## K2CaRhSi [P4/nmm, No. 129], compare: mixture
RPBE results
volume V from the Hammer–Hansen–Nørskov functional (RPBE): 40.91 A^3/atom
RPBE formation energy: -0.427 eV atom⁻¹

## TlCu3O2 [P-3m1]
r2SCAN, averaged at 300 K results
mean hole effective mass mh*: 1.267 m0

## RbGeBr3 [Pna2_1, No. 33]
r2SCAN meta-GGA results
high-frequency dielectric constant: 4.06

## SrRh2Sb2 [I4/mmm]
DFT (PBEsol) results
ρ: 7.99 g/cm3
density of states at the Fermi energy: 0.97 per eV per atom